Calculated properties

According to r²SCAN+rVV10, the etch step (*O)2SiF2 + H(g) → (*O)SiHF2 + *O• (H• breaking the Si-O back bond, from the Si side) on α-quartz SiO2(0001) with 9.7 F per nm² (1.44 nm² cell) (remark: not checked against measurements) has an adsorption energy before reaction (negative if bound) of -0.06 eV and a reaction energy (from the separated reactants to the product) of 1.79 eV.

According to r2SCAN, CuZn (Pm3̄m) (under [111] uniaxial tensile stress) (remark: past the first instability in r2SCAN) has a distance between the Cu-Zn neighbours that the load stretches most (at 5% tensile strain) of 2.654 Å, a distance between the Cu-Zn neighbours that the load stretches most (at 7.5% tensile strain) of 2.718 Å, a distance between the Cu-Zn neighbours that the load stretches most (at 10% tensile strain) of 2.781 Å, a distance between the Cu-Zn neighbours that the load stretches most (at 12.5% tensile strain) of 2.844 Å, a distance between the Cu-Zn neighbours that the load stretches most (at 15% tensile strain) of 2.907 Å and a distance between the Cu-Zn neighbours that the load stretches most (at 17.5% tensile strain) of 2.970 Å.

At the RPBE level, Si diffusion along the Σ19 (116)[1-10] symmetric tilt grain boundary in bcc W (remark: the same calculation in r2SCAN missed its lab check; may depend on the cell's width) shows an activation energy in the easiest direction minus the bulk's of -3.21 eV and an activation energy in the easiest direction minus the bulk's, plus the segregation energy of -5.26 eV.

At the DD-PBE0 on HSE06 geometries level, B_Al-C_N in wurtzite aluminum nitride (charge +2, spin 1/2, about Cs symmetry, nucleus: N with 1 C at 1.53 Å and 3 Al at 1.88 to 2.02 Å, 1.53 Å from the atom with the most spin) shows an isotropic ¹⁴N hyperfine coupling a of -0.13 MHz, an axial ¹⁴N hyperfine coupling b (A∥ = a + 2b) of 4.36 MHz, a quadrupole coupling eQVzz/h of ¹⁴N of 3.57 MHz and a net spin on the atom (in its Voronoi cell) of 0.075 electrons.

According to r2SCAN, W_Hf in hafnium oxide (HfO₂) (Pca2₁) (net magnetization 1 μB (q = -5), 0 μB (q = -6)) (remark: one charge is never the lowest (negative U); the same atoms are lower as another defect; an unsure charge correction; one charge would lose its carrier to a band; such values missed their lab check) has a relaxation energy (charge -5, from the geometry of charge -6) of 1.10 eV, a Huang Rhys factor (charge -5, from the geometry of charge -6) of 53, an effective phonon energy (charge -5, along the -5/-6 configuration coordinate) of 16 meV, a relaxation energy (charge -6, from the geometry of charge -5) of 0.94 eV, a Huang Rhys factor (charge -6, from the geometry of charge -5) of 31 and an effective phonon energy (charge -6, along the -5/-6 configuration coordinate) of 23 meV.

According to HSE06 ΔSCF on r²SCAN+rVV10 geometries, an N atom (in BClH3N2; bonded to H, B and N) of the adsorbed product of the step N-BCl2* + N2H4 → N-BCl(NHNH2)* + HCl (earlier: BCl3 binds at N-H and loses Cl as HCl) on β-Si₃N₄(0001) slab terminated by 6.0 NH₂ and 6.0 NH per square nanometer of surface (coverage 0.67 × 10¹⁴ cm⁻²) (remark: not checked against measurements; the product may have lower forms) has a core-level N 1s binding-energy shift (relative to N bonded to 2 H and N in gaseous N2H4) of -2.54 eV.

According to r²SCAN+rVV10, fluorinated m-ZrO₂(001) [7.5 bridging F nm⁻², 3.7 O nm⁻² → 2 F each] (A = 1.07 nm² per surface cell) has a mean Bader charge before the modification (surface Zr bonded to 1 F of the added atoms) of 2.72 e, a mean Bader charge after the modification (surface Zr bonded to 1 F of the added atoms) of 2.77 e, a mean length of the intact back bonds to F, O before the modification (surface Zr bonded to 1 F of the added atoms) of 2.184 Å and a mean length of the intact back bonds to F, O after the modification (surface Zr bonded to 1 F of the added atoms) of 2.114 Å.

According to HSE06 on r²SCAN geometries, a Ga atom (bonded to 4 O; 2.48 Å from the defect) at interstitial H (charge +1; as a hydroxyl; nearest metals Ga at 2.4 Å, Ga at 2.5 Å, In at 2.6 Å, Ga at 2.9 Å and In at 3.3 Å) in a-InGaO (In:Ga = 1:2) (remark: such values missed their lab check; a learned potential made the glass; includes a lasting rearrangement of the glass) has a quadrupole coupling C_Q of ⁷¹Ga of 25.0 MHz.

According to RPBE//r²SCAN+rVV10, the reaction Sn* + 4 F* + 3 CH3OH(g) → Sn vacancy + SnF(OCH3)3(g) + 3 HF(g) at a top Sn atom (originally bonded to 6 F) on SnF4(001) (1.65 nm² cell) (remark: r2SCAN+rVV10 missed its lab check on which materials etch) has an overall reaction energy per atom removed of 2.45 eV.

At the DD-PBE0 on HSE06 geometries level, a vacancy of Ga next to interstitial H in zinc-blende GaP (F-43m) (charge 0, spin 1, about C3v symmetry, nucleus: P with 3 Ga at 2.34 to 2.36 Å, with the most spin, mean of 3 alike) shows a net spin on the atom (in its Voronoi cell) of 0.399 electrons.

At the optB88-vdW on rev-vdW-DF2 geometries level, an ordered monolayer of the phosphonic acid C11H25O3P (R-PO(OH)2 → RPO3H* + H*, R = undecyl, H* on a surface anion) on clean rutile TiO₂(110) (remark: this kind of calculation missed its lab check; sensitive to the slab's thickness; at one density or more, not every molecule is bonded to the surface; at one density or more, protons moved, so the layer isn't quite the equation's product) shows a packing density with the lowest energy per molecule (out of 2.61, 3.49 and 5.23) of 2.61 molecules/nm².

According to transition-state theory with Eckart tunneling on ωB97M-V//ωB97X-D3(BJ), the gas-phase protolysis IrCl3 + HCOOH → Ir(HCOO)Cl2 + HCl (remark: this method missed its lab check on rates; overstated, as the saddle lies below the reactants; strong spin-orbit coupling is left out) has a log10 of the reaction probability per collision (100 °C, high-pressure limit) of -3.4, a log10 of the reaction probability per collision (200 °C, high-pressure limit) of -3.8, a log10 of the reaction probability per collision (300 °C, high-pressure limit) of -4.0 and a log10 of the reaction probability per collision (400 °C, high-pressure limit) of -4.2.